compound, symmetry, case, functional, remark, ω_max(Γ) [cm⁻¹]
BaPdNiGa, "R3m, No. 160", -, MACE-MPA-0 (machine-learned potential), without LO-TO splitting, 184
LaIrAl3, "I4mm, No. 107", cell parameters taken from LaIrGa3, HSE06, without LO-TO splitting, 347